hybrid DFT (HSE06) gives Nb_Zn in ordered ZnSe0.25S0.75 (P-43m) (ordered alloy) a r_min(Nb–S), charge state q = +3 of 2.30 Å, a niobium displacement from the lattice site in the +3 charge state of 0.02 Å, a r_min(Nb–S), charge state q = +2 of 2.35 Å, a niobium displacement from the lattice site in the +2 charge state of 0.06 Å, a r_min(Nb–S), charge state q = +1 of 2.42 Å and a niobium displacement from the lattice site in the +1 charge state of 0.05 Å.